DFT results

Ga_Si at the abrupt SiO2/Si(001) interface, 1.69×10¹⁴ per cm² | HSE06 (remark: a nearly equal site gives another shift; an idealized interface; this method failed its lab check) | segregation energy relative to bulk silicon: -0.10 eV